First-principles data

HSE06 predicts that complex of one oxygen vacancy and 2 hydrogen atoms near the a-HfO2/a-InGaZnO4 interface (z = 5.7 Å into amorphous HfO2, with z = 0 at interface 1) (remark: one site in one model; the passivant doesn't stay bonded at the defect) has a net spin moment (charge state +4) of 0.00 μB.

ωB97M-V//ωB97X-D3(BJ) gives the gas-phase dissociation SiCl(NH3)⁻ (in loosely held pieces) → Si(NH3)⁻ (as loosely held pieces) + Cl (remark: not checked against measurements) a dissociation energy at 0 K of 4.34 eV.